DFT results

formula  symmetry  functional  calculated electronic band gap [eV]
ordered Cs<sub>0.5</sub>Rb<sub>0.5</sub>AuS<sub>0.5</sub>Se<sub>0.5</sub>  Pm  r²SCAN0  3.15